Computed values

## CsAgBrF (P63mc, #186)
r2SCAN+rVV10 results
distance to the next valence band: 0.00 eV

## BiAuSe2 (R-3m, #166)
r2SCAN+rVV10 results
distance to the next valence band: 0.71 eV